RbZnAs (rubidium zinc arsenide) (space group P6$_{3}$/mmc) / HSE06 / calculated direct band gap 0.955 eV / harmonic mean of the directional hole effective masses 0.147 m0
AuIn2SnBi (space group P3m1), +1.5% biaxial strain in the (0001) plane / r2SCAN / a-axis length 4.611 Å / lattice parameter c 7.531 Å / ρ 9.034 g/cm³ / mean NN distance 2.881 Å / shortest center-to-vertex distance in the Sn coordination polyhedron 2.958 Å / distance from Sn to its farthest first-shell neighbor 3.328 Å
SrPb$_{2}$As$_{2}$ (strontium lead arsenide) (space group P$\bar{3}$m1) / PBEsol / C44 17.73 GPa / Poisson's ratio (Hill) 0.406
Cd$_{3}$ZnSTe$_{3}$ (space group R3m) / PET-OMat-S (machine-learned potential) / lowest zone-center optical phonon frequency (negative if imaginary) 24.60 1/cm